Calculated properties

Formula; System; Method; Shortest intermolecular carbon–carbon contact distance [Å]
solid Nb2Sr(dmae)2(C2H6O)2(OEt)10 (C2H6O has SMILES CCO); molecular crystal, space group Pbcn, 4 formula units per primitive cell, an ordered model of a disordered crystal; rev-vdW-DF2; 3.63